DFT results

Within r2SCAN+rVV10, the reaction O-H* + WF6 → O-WF5* + HF at a full inhibitor layer of bis(dimethylamino)dimethylsilane (bound by SiMe2(NMe2)2 + H* → SiC4H12N* + C2H7N; 2.1 per nm²), less one molecule per cell, on a-SiO2 with an OH site density of 4.1 sites/nm² (1.45 nm² cell) (remark: one patch of a glass that a learned potential made; the reference layer relaxed to a lower form; the slab has a lower form) is found to have a H–F distance between the reacting atoms in the transition state of 1.19 Å, a W–O distance between the reacting atoms in the transition state of 1.94 Å, a shortest of 3 reacting O–H distances in the TS geometry of 1.00 Å, a largest of 3 reacting O–H interatomic distances at the saddle point of 1.64 Å and a W–F distance between the reacting atoms in the transition state of 2.16 Å.

Within r2SCAN+rVV10, the reaction O-H* + MoOF4 → O-MoOF3* + HF at a full inhibitor layer of acetylacetone (enol) (bound by Hacac + OH* → C5H7O2* + H2O; 3.6 per nm²), less one molecule per cell, on a-Al2O3 with an OH site density of 7.2 sites/nm² (1.11 nm² cell) (remark: one patch of a glass that a learned potential made; the slab has a lower form) is found to have a H–F distance between the reacting atoms in the transition state of 1.23 Å, a Mo–O distance between the reacting atoms in the transition state of 1.90 Å, an O–H distance between the reacting atoms in the transition state of 1.13 Å and a Mo–F distance between the reacting atoms in the transition state of 2.30 Å.